Computed values

CNC(CH2)NC* → CH2CNC* + CN* on Ru(0001) with 3.9 CN/nm² preadsorbed, A = 1.02 nm² / rev-vdW-DF2 (remark: this method missed its lab check on clean surfaces' barriers) / transition-state destabilisation relative to the clean surface, both energies referenced to the gas (positive = less stable): 0.65 eV
reaction MoO2Br2* + B* → MoO2Br* + BBr* on Mo(110) precovered with 23.2 B per nm², A = 1.12 nm² / rev-vdW-DF2 (remark: this method missed its lab check on clean surfaces' barriers; only an estimate, as no saddle converged; it binds differently on the clean surface; the top lies below the separated reactants or products) / transition-state destabilisation relative to the clean surface, both energies referenced to the gas (positive = less stable): 2.94 eV
reaction N2H4* + F* → NH2NH* + HF* on Ir(111) precovered with 11.6 F per nm², A = 1.03 nm² / rev-vdW-DF2 (remark: this method missed its lab check on clean surfaces' barriers) / transition-state destabilisation relative to the clean surface, both energies referenced to the gas (positive = less stable): -1.71 eV
reaction RhCp(CO)2* → Rh(CO)2* + (Cp)* on Rh(111) precovered with 10.2 O per nm², A = 1.57 nm² / r2SCAN+rVV10//rev-vdW-DF2 (remark: the same calculation in rev-vdW-DF2 missed its lab check on clean surfaces' barriers; the barrier may be far too high, as the path may not begin at the reactant's lowest pose; DFT didn't follow the whole path; the slab's lower magnetic state isn't used; the clean surface's value is doubtful; it binds differently on the clean surface) / transition-state destabilisation relative to the clean surface, both energies referenced to the gas (positive = less stable): 2.67 eV